Simulation summary

Q: What does DFT (LDA) give for GaIn2N2As(010) surface (space group Imm2) (3.7 Å thick layer)?
A: The E_vac − E_F is 3.87 eV.

Task: estimate the DFT-PBE result for the (100) surface of Nb4Ta2C3 (space group C2/m) (8.1 Å film).
Answer: E_vac − E_F 3.68 eV

Task: estimate the DFT-PBE result for MnTa(100) surface (space group Cmmm) (11.1 Å thick layer).
Answer: E_vac − E_F 3.62 eV

Task: estimate the DFT-PBE result for CuAu4(001) surface (space group C2/m) (5.8 Å thick layer).
Answer: E_vac − E_F 5.07 eV